When MgHgSi2As4 [I-4] is calculated with HSE, the calculated energy gap is 1.49 eV.
When GeSi2O6 [P212121] is calculated with HSE, the calculated energy gap is 6.62 eV.